Within DD-RSH-CAM, Ir incorporated on the Zr sublattice in tetragonal ZrO₂ (remark: spin-orbit coupling matters here, and is left out; less sure for a partly filled d or f shell; an unsure finite-size correction) is found to have a (+7/+6) thermodynamic transition level above the valence band edge of 1.37 eV and a (+7/+6) thermodynamic transition level below the conduction band edge of 5.29 eV.

a single P-for-Ti substitution 0.2 Å under the mixed Si–Ti termination of Ti₅Si₃(0001) (P relaxes off the site) was studied in RPBE on rescaled rev-vdW-DF2 geometries (remark: the same calculation in rev-vdW-DF2 missed its lab check on pure metals), where its E_subst for P replacing Ti, with μ(P) = E(PH₃, gas) − (3/2)E(H₂, gas) and μ(Ti) = E(solid Ti) per atom equals -0.09 eV and its segregation energy E_seg with respect to the same type of site at a depth of 5.1 Å (negative if this site is favoured) equals -1.44 eV.

Within r²SCAN, vacancy-mediated Ag diffusion in hexagonal WC (P6̄m2, No. 187) (on W's site, paired with a vacancy of W, rich limits set by the pure elements or spontaneous vacancies, ignoring other compounds) (remark: this method missed its lab check; diffusion in real samples may be far faster) is found to have a Q with thermal equilibrium vacancies (W-rich limit) of 9.49 eV and a Q with thermal equilibrium vacancies (C-rich limit) of 9.03 eV.

Within rev-vdW-DF2, surface-bound Al(CH₃)₃Br on aluminum-terminated Al₃Ti(110) (remark: this method missed its lab check) is found to have a reaction energy to form it from solid aluminum and gaseous HBr, CH₄ and H₂ of -0.15 eV.

Within LAK on r²SCAN geometries, an In atom (bonded to 6 O; 2.73 Å from the defect) at interstitial H (charge -1; as a hydroxyl; nearest metals Zn at 2.4 Å, Zn at 2.6 Å, In at 2.7 Å, In at 2.7 Å and Zn at 2.8 Å) in a-InGaZnO (In:Ga:Zn = 2:1:3) (remark: such values missed their lab check, which had only other elements; a learned potential made the glass; it may ionize in a larger cell; metals trap two of the electrons, and in HSE06 such forms are almost never as stable as charge +1; includes a lasting rearrangement of the glass) is found to have an indium-115 quadrupolar coupling C_Q of -300 MHz.

the reaction of adsorbed H₂ with adsorbed Cl to give adsorbed HCl and adsorbed H on the (110) surface of IrAl terminated by both Al and Ir was studied in harmonic transition-state theory on rev-vdW-DF2 (remark: this method missed its lab check on barriers; only an estimate, as no saddle converged), where its log₁₀(k1/s⁻¹), forward step, per site with θ = 1 for each adsorbed reactant, T = 200 °C equals -4.0, its log₁₀(k1/s⁻¹), forward step, per site with θ = 1 for each adsorbed reactant, T = 300 °C equals -1.6, its log₁₀(k1/s⁻¹), forward step, per site with θ = 1 for each adsorbed reactant, T = 400 °C equals 0.1 and its 300 °C reverse rate constant per site at unit coverages, log10(k/s⁻¹) equals 1.5.

An O vacancy in ZnO (charge +1, spin 1/2, about C3v symmetry, nucleus: Zn with 4 O at 1.96 to 1.97 Å, 3.25 Å from the atom with the most spin) was studied in PBEsol on HSE06 geometries (remark: this charge is never the stable one), where its eQV_zz/h (⁶⁷Zn) equals -1.13 MHz and its net unpaired spin inside the atomic Voronoi polyhedron equals 0.004 electrons.

the dissociation of adsorbed BI₂ into adsorbed BI and I on Cu(111) was studied in harmonic transition-state theory on rev-vdW-DF2 (remark: this method missed its lab check on barriers; no saddle, as the path falls straight to the products), where its decadic logarithm of the forward rate coefficient in s⁻¹ at 200 °C equals 12.1, its decadic logarithm of the forward rate coefficient in s⁻¹ at 300 °C equals 12.1, its decadic logarithm of the forward rate coefficient in s⁻¹ at 400 °C equals 12.1 and its 300 °C reverse rate constant per site at unit coverages, log10(k/s⁻¹) equals 6.8.

A Ga atom (bonded to 4 O at 1.83 to 1.92 Å) in a-InGaZnO (In:Ga:Zn = 2:1:2) (defect-free, quenched sample 3) was studied in HSE06 on r²SCAN geometries (remark: such values missed their lab check; a learned potential made the glass; the sign means little, as η is near 1), where its NQCC C_Q for Ga-71 equals 16.3 MHz.

Within PBEsol on HSE06 geometries, a substitutional Se atom complexed with a monovacancy in Si (charge -1, spin 1/2, about Cs symmetry, nucleus: Si with 4 Si at 2.36 to 2.40 Å, 4.12 Å from the atom with the most spin, mean of 2 alike) (remark: not a gapped ground state in this method; sensitive to the k-mesh; rough, as it's sensitive to the k-mesh; the isotropic part lacks core polarization) is found to have a ²⁹Si isotropic hyperfine coupling constant of -12.7 MHz and an axial spin-dipolar term b of the ²⁹Si A-tensor (A∥ = a_iso + 2b) of -2.05 MHz.

Within r²SCAN + SOC, cubic AlAu₂Zr₃ (Fd3̄m, No. 227) (r2SCAN structure) is found to have an average carrier speed at the Fermi level of 1.82 ×10⁵ m/s.

a T-phase (P42/nmc) Hf₀.₅Zr₀.₅O₂ (110) film with 8 layers of metal ions and vacuum on both sides (indexed on a 3.6 × 3.6 × 5.2 Å cell, Hf and Zr in alternate planes, in-plane lattice relaxed, with areas as cut, bare) was studied in r²SCAN+rVV10 (remark: not checked against measurements), where its average Bader charge on the cations of cation plane 1, counting inwards from the surface (mean of the two sides) equals 2.59 e, its average Bader charge on the cations of cation plane 2, counting inwards from the surface (mean of the two sides) equals 2.67 e, its average Bader charge on the cations of cation plane 3, counting inwards from the surface (mean of the two sides) equals 2.68 e and its average Bader charge on the cations of cation plane 4, counting inwards from the surface (mean of the two sides) equals 2.68 e.